Computed values

[transition-state theory on rev-vdW-DF2//r2SCAN+rVV10] bare (100) face of TiN, reaction Ru(EtCp)(dmpd) → Ru(dmpd)* + EtCp* (Ru(EtCp)(dmpd) = (2,4-dimethylpentadienyl)(ethylcyclopentadienyl)ruthenium) at a full inhibitor layer of butanethiol (bound by BuSH → C4H9S* + ½ H2; 5.6 per nm²), less one molecule per cell,, in-plane cell area 1.78 nm², pressure of the gas 10 Pa (remark: not checked against measurements; from a constrained structure, not a true saddle; its electronic state is in doubt; the final products' energy is unknown; the reference layer relaxed to a lower form; with estimated vibrations): base-10 logarithm of the per-site net rate in s⁻¹ at 150 °C, assuming no competing reactions = -74.5, base-10 logarithm of the per-site net rate in s⁻¹ at 250 °C, assuming no competing reactions = -60.5, base-10 logarithm of the per-site net rate in s⁻¹ at 350 °C, assuming no competing reactions = -50.9